Formula	Symmetry	Case	Method	Remark	Result
3C-SiC	#216	Fe interstitial (Fe_{i}), neutral, 2 unpaired electrons	HSE06 (partly with r²SCAN force constants) + T-matrix and Boltzmann transport	the same calculation in r2SCAN missed its lab check; leaves out scattering by the defect's spin or reorientation; may not be converged in the phonon mesh; rough, as it's largely extrapolated to long waves; from a small supercell, whose images affect the defect strongly	κph (T = 300 K, n_def = 1 × 10²¹ cm⁻³) 75.0 W m-1 K-1
elementary step CH3NH* + * → CH3N* + H* on NiSi2(111) with Si termination	-	-	harmonic transition-state theory on rev-vdW-DF2	this method missed its lab check on barriers	log10 k_fwd (s⁻¹) at 200 °C -3.6; log10 k_fwd (s⁻¹) at 300 °C -0.9; log10 k_fwd (s⁻¹) at 400 °C 1.1; log10 of the reverse rate constant in s⁻¹ at 300 °C, per site at unit coverages 7.5